Simulation summary

Q: What does r²SCAN give for polar orthorhombic (Pca21) HfO2 with Ti on 3.12% of the cation sites (stress-free, one quasi-random Hf31TiO64 cell, uniform polarization reversal with oxygen crossing the cation planes, through Pbcm) (remark: not checked against measurements)?
A: The ferroelectric switching energy barrier is 174.0 meV per formula unit, the relative energy of the reversed state (initial state = 0, dopants not redistributed) is 0.0 meV per formula unit and the half of the polarisation reversal 2P_s along the c-axis is 69.9 μC/cm².